Computed values

Formula; Space group; System; Method; Remark; Substitution energy [eV]
AlGaCu2Se4; No. 121; Zn atom occupying an Al lattice site, 1 of 5 replaced; SevenNet-l3i5 (machine-learned potential); -; 0.6
Ga3Zn3Hf; No. 166; Pb atom occupying a Ga lattice site, 1 of 12 replaced; DFT (r2SCAN); -; 1.0
Y2C3N6; No. 2; Au atom occupying an Y lattice site, 1 of 6 replaced; vdW-DF2; doubtful: it includes the strain energy of another functional's geometry; 10.1
BiSb5Te9; P3m1; Sn substituting for Bi, 1 in 4; PET-OMAD-S+D3(BJ) (machine-learned potential); -; -0.1
HfAgGe2; P4/nmm; Sn substituting for Ge (next to 4 Ge and 4 Hf), 1 in 16; DFT-PBEsol; -; 0.3
Ni2ZrSi2; No. 139; In atom occupying a Si lattice site, 1 of 10 replaced; DFT (r2SCAN); -; 2.4
D024 TiPt3; P63/mmc; Bi substituting for Ti (site 2 of 2), 1 in 12; TM; doubtful: it includes the strain energy of another functional's geometry; 3.5
W2Nb2S5Se3; No. 1; P atom occupying a Se lattice site (site 1 of 3), 1 of 6 replaced; DFT (r2SCAN); doubtful: it includes the strain energy of another functional's geometry; 1.4
SrCa2LaIr; P2/m; Fe substituting for Ir, 1 in 6; SevenNet-0 (machine-learned potential); -; 2.3
Bi3ScBa4O12; No. 229; Fe atom occupying a Bi lattice site, 1 of 6 replaced; DFT (r2SCAN); -; -1.5
GeTe; -; As substituting for Te (2-fold site) in a sheet, 1 in 16; DFT (r2SCAN); doubtful: it includes the strain energy of another functional's geometry; 0.9
YCo3O6; C2/m; Mn substituting for Co (site 1 of 2), 1 in 9; r2SCAN+rVV10; doubtful: the cell isn't fully relaxed; 0.0
chalcopyrite copper indium telluride; -; Ge atom occupying a Cu lattice site, 1 of 8 replaced; PET-OMat-S (machine-learned potential); -; 1.2
HgLi2Br4; No. 111; Sb atom occupying a Hg lattice site, 1 of 4 replaced; PET-OMat-S (machine-learned potential); -; 1.1
Ti3Nb2Ge3; P63/mcm; Ta substituting for Ti, 1 in 12; DFT (r2SCAN); -; 0.8
NiBF5; No. 15; O atom occupying a F lattice site (site 1 of 3), 1 of 20 replaced; hybrid DFT (HSE06); "not the ground state; doubtful: it includes the strain energy of another functional's geometry"; 3.3